First-principles data

wurtzite-structure Al₀.₆₇Sc₀.₃₃N with 2.08% of its cation sites occupied by Y, 0 GPa, Al₃₁Sc₁₆YN₄₈ quasirandom supercell, single configuration, one polar domain
functional: r2SCAN
remark: the same calculation in r2SCAN+rVV10 missed its lab check
33 component of the piezoelectric strain tensor d: 21.9 pm/V
31 component of the piezoelectric strain tensor d: -8.0 pm/V
15 component of the piezoelectric strain tensor d: -2.4 pm/V
effective d33,f of a film clamped by its substrate, along c: 11.82 pm/V

beta-gallium sesquioxide, S–vacancy complex (S_{O}–Vac_{O}), in the most stable geometry along its diffusion pathway
functional: HSE06
remark: not checked against measurements
minimum principal component of the elastic dipole tensor, charge state +2, Fermi level at the valence band maximum (positive for expansion): 11.4 eV
median eigenvalue of Pij for q = +2 and EF = Ev (positive = lattice expansion): 18.9 eV
highest elastic dipole principal value for the defect with charge +2, Fermi level at the top of the valence band (expansion positive): 25.6 eV

4H-SiC [P63mc], Fe on Si's site, 4H polytype, hexagonal (h) Si site, charge -1, 5 unpaired electrons, no free-carrier scattering, 1e20 defects/cm³, averaged over directions
functional: PBEsol (partly with r2SCAN force constants) + T-matrix and Boltzmann transport
remark: the same calculation in r2SCAN missed its lab check on dopants that give free carriers; the defect's scattering is probably a little low; leaves out scattering by the defect's spin or reorientation
lattice thermal conductivity at room temperature with defect scattering from force-constant changes only: 307 W/m·K

amorphous Si3N4 with 4.3 NH2 and 4.3 NH per nm², reaction N-H* + HfCl4 → N-HfCl3* + HCl at a full inhibitor layer of CF3COOH (bound by CF3COOH + NH2* → C2O2F3* + NH3; 3.4 per nm²), 1.16 nm² cell, gas at 10 Pa
functional: transition-state theory on optB88-vdW//r2SCAN+rVV10
remark: not checked against measurements; from a constrained structure, not a true saddle; its edge-sharing tetrahedra may be unusually reactive; one patch of a glass that a learned potential made; the slab has a lower form; with estimated vibrations
activation energy for reaction out of the adsorbed state from the Arrhenius equation at 250 °C: 1.34 eV
log10 of the first-order rate constant for reaction of the adsorbed species, in s⁻¹, at 250 °C: 0.2
log10 of the back-reaction rate constant in s⁻¹ at 250 °C: 11.3
log10 of the reaction probability per surface collision at 250 °C: -8.9